We ran r²SCAN with HSE06 band edges on ReB<sub>2</sub> deposited on AlGaN<sub>2</sub>(0001) (remark: this method failed its lab check) and found that its n-type barrier height is 0.24 eV and its p-type barrier height is 3.94 eV.